| crystal | case | functional | remark | total energy difference with respect to the wurtzite phase [meV per formula unit] |
|---|---|---|---|---|
| zinc blende ZnO with Al on 12.5% of the cation sites and compensating vacancies on 6.25% of the cation sites | stress-free, one quasi-random Zn39Al6O48 cell | LDA | not checked against measurements | 19.7 |